* InBi$_{3}$S$_{6}$ [R3m, no. 160], (0001)-plane biaxial strain: +4.5%: r²SCAN+D3(BJ) length of lattice vector a 4.135 Å, unit cell dimension c 52.93 Å, crystal density 5.936 g cm⁻³, average nearest-neighbor distance 2.758 Å, minimum first-shell coordination distance d$_{min}$ of Bi 2.740 Å, longest center-to-vertex distance in the Bi coordination polyhedron 3.002 Å
* Mg2YSi2 [P4/mmm], +0.8% biaxial strain in the (001) plane: HSE minimum optical phonon frequency ω$_{min}$ at the Γ point (imaginary modes negative) 141.4 cm^-1
* ZrTiSi2 [Pmc21]: PET-OMat-S (machine-learned potential) bulk modulus B 140 GPa
* Al$_{3}$InN$_{2}$As$_{2}$ [P3m1, no. 156], [1$\bar{1}$00], [11$\bar{2}$0] shear strain component = +2.4%: GGA-PBEsol average DOS within approximately ±0.2 eV of the Fermi level 0.090 states/eV per atom, strain energy 1.200 meV atom⁻¹, shear stress τ 0.840 GPa
* SnPbS$_{2}$ [R$\bar{3}$m, no. 166]: PET-OMat-S (machine-learned potential) minimum optical phonon frequency ω$_{min}$ at the Γ point (imaginary modes negative) -26.19 cm^-1
* HfW2SiC4 [P3m1]: vdW-DF3-opt1 V/N 13.0 Å³/atom
* Ta3NbPd8 [C2/m]: GGA-PBEsol average DOS within approximately ±0.4 eV of the Fermi level 0.601 states/eV per atom
* AgLaMgNa [F$\bar{4}$3m, no. 216], in the CaMgLaAg lattice: HSE calculated energy gap 0.00 eV